| compound | symmetry | case | functional | remark | result |
|---|---|---|---|---|---|
| Pb2GeSe4 | Ama2 | - | LAK | doubtful: it includes the strain energy of another functional's geometry | formation energy -0.52 eV/atom |
| Cu4Cd2SnSiS2Se6 | Cm | - | PET-OMAD-S+D3(BJ) (machine-learned potential) | - | B0 73 GPa |
| URhIn | P-62m | - | r²SCAN | - | computed band gap 0.00 eV |
| La2Au4CuGa3 | P-4m2 | Pd_Au center (site 3 of 3), 25% Pd-doped | LDA | - | near-Fermi-level density of states (DOS, window half-width ≈ 0.4 eV) 0.573 states/eV per atom |
| Y3ScAl4 | P4/mmm | - | r²SCAN | - | unit cell dimension a 3.537 Å; unit-cell edge length c 14.27 Å; density ρ 3.904 g/cm^3; mean nearest-neighbour (NN) spacing 3.045 Å; minimum interatomic distance 2.934 Å |
| Ga6PAs5 (100) surface | C2 | d_slab = 6.0 Å | LDA | doubtful: it includes the strain energy of another functional's geometry | surface energy σ 0.86 J/m² |
| MoZn3 (111) surface | Pm-3m | d_slab = 11.0 Å | GGA-PBEsol | - | work function Φ 4.57 eV |
| Ti4NbAl5 | Cm | Si_Al center (next to 6 Al, 2 Nb and 4 Ti), 1 out of 15 | r²SCAN | - | unit cell dimension a 17.39 Å; unit-cell parameter b 2.899 Å; unit-cell edge length c 6.656 Å; doped-site bond distance d_avg, averaged over the 12 nearest neighbours 2.820 Å; lattice volume change on a per-atom basis -0.688 % |
| InGa2AsSb2 (010) surface | Cm | d_slab = 8.6 Å | HSEsol | - | computed band gap 1.34 eV |
| BaCo2Ga9 | P6/mmm | neutral V_Ga center (10-fold site), 24-atom host supercell, chemical potentials taken from the elemental phases | GGA-PBEsol | - | formation enthalpy 1.41 eV |
| Ca2CuZn4Ge3 | C222 | Ga_Ge center (4-fold site), 1 out of 9 | GGA-PBEsol | - | substitutional energy 0.01 eV |
| Ga6N5P | R3 | neutral V_N center (site 1 of 3), 24-atom host supercell, chemical potentials taken from the elemental phases | HSE06 | doubtful: it includes the strain energy of another functional's geometry | formation enthalpy 3.11 eV |
| Ag5InSn | P4/mmm | Ga_Sn center, 1 out of 4 | HSE06 | doubtful | near-Fermi-level density of states (DOS, window half-width ≈ 0.4 eV) 0.333 states/eV per atom |
| Co2PdAl3 (110) surface | P4/mmm | d_slab = 5.9 Å | r2SCAN+rVV10 | - | work function Φ 4.93 eV |
| MoCo2 (001) surface | Cmcm | d_slab = 10.2 Å | GGA-PBEsol | - | near-Fermi-level density of states (DOS, window half-width ≈ 0.2 eV) 1.209 states/eV per atom; spin polarization around the Fermi energy -20.55 %; maximum spin magnetic moment on a single atom 0.986 μB |
| Ag2Bi2O2SSe | P4mm | Pb_Bi center (site 2 of 2), 1 out of 8 | LDA | doubtful: it includes the strain energy of another functional's geometry | substitutional energy 0.40 eV |